When gaseous TiF3(C2H4) (name: (ethylene)trifluorotitanium) is calculated with ωB97M-V//ωB97X-D3(BJ) (remark: not checked against measurements), the adiabatic electron affinity is 1.87 eV.
When gaseous SiHMeCl2 (name: dichloro(methyl)silane) is calculated with B2GP-PLYP-D3(BJ)//ωB97X-D3(BJ) (remark: the ion is at best metastable), the adiabatic electron affinity is 0.00 eV.
When gaseous NbMe2 (name: dimethylniobium) is calculated with B2GP-PLYP-D3(BJ)//ωB97X-D3(BJ) (remark: not checked against measurements; a ground state's spin is unsure), the adiabatic electron affinity is 0.54 eV and the E(neutral) − E(anion) at the anion's equilibrium geometry is 0.68 eV.
When gaseous IrCp(cod) (name: (1,5-cyclooctadiene)(cyclopentadienyl)iridium) is calculated with PBE0-D3(BJ)//ωB97X-D3(BJ) (remark: not checked against measurements; the ion is at best metastable), the adiabatic electron affinity is -0.68 eV and the E(neutral) − E(anion) at the anion's equilibrium geometry is 0.34 eV.
We ran ωB97M-V//ωB97X-D3(BJ) on gaseous CHFCHCH2 (remark: not checked against measurements) and found that its adiabatic electron affinity is 0.51 eV.
When gaseous FeOF2 (name: difluorooxoiron) is calculated with r2SCAN-D4//ωB97X-D3(BJ) (remark: not checked against measurements; the double hybrid and the other functionals disagree), the adiabatic electron affinity is 3.10 eV.
We ran ωB97M-V//ωB97X-D3(BJ) on gaseous CF3CF2CFCF2CF2CF3 (remark: not checked against measurements) and found that its adiabatic electron affinity is 2.87 eV.
We ran r2SCAN-D4//ωB97X-D3(BJ) on gaseous iPr-fmd (name: the neutral radical of the N,N'-diisopropylformamidinato ligand) (remark: this method's mean absolute error is over its lab check's limit) and found that its adiabatic electron affinity is 1.87 eV.